| Formula | Space group | Case | Functional | Remark | Result |
|---|---|---|---|---|---|
| In3P2As | Pmm2 | +1% (001) biaxial strain | r²SCAN | - | energy relative to the unstrained structure 1.442 meV/atom; mean in-plane normal stress in the tension-positive convention 0.868 GPa |
| Mn2Co3Ni3 | Pmm2 | - | MEAM (force field) | without LO-TO splitting | highest-frequency Γ mode without LO–TO splitting 294 cm⁻¹ |
| MgZn4S5 | R3m | - | r²SCAN | - | calculated electronic band gap 2.70 eV |
| YSc3InN5 | Imm2 | - | GGA-PBE | - | volume 12.5 Å3/atom |
| BaSrHf2O6 | P4/mmm | shear strain of +3.6% between the [110] and [001] directions | r²SCAN | - | calculated lowest direct band-gap energy E_dir 4.300 eV |
| Ge2SbGaSe5 | P3m1 | - | LDA | doubtful: the gap is so narrow that the bands may be crossed or inverted | calculated lowest direct band-gap energy E_dir 0.388 eV |
| TiGe3O8 | C2/m | +1% biaxial strain in the (010) plane | rigid-ion Morse (force field) | - | volume 9.8 Å3/atom |
| YReFe2Si2 | Cmmm | using the YReRu2Si2 cell parameters | GGA-PBE | doubtful | magnetic moment per atom 0.57 Bohr magnetons per atom |
| CsAlO2 | Fd-3m | - | GGA-PBEsol | - | calculated electronic band gap 4.37 eV |
| Cr2O3 | R-3c | under biaxial strain of +1% in the (0001) plane, other dimensions fixed | GGA-PBEsol | - | average distance from each atom to its closest neighbor 1.957 Å; minimum first-shell coordination distance d_min of O 1.957 Å; distance from oxygen to the furthest atom in its first coordination sphere 2.010 Å |
| ZrWC2 | P-6m2 | +1% (0001) biaxial strain | revPBE | - | volume 12.1 Å3/atom |
| Re2SSeTe2 | P3m1 | using the W2SSeTe2 cell parameters | LDA | - | calculated electronic band gap 0.00 eV |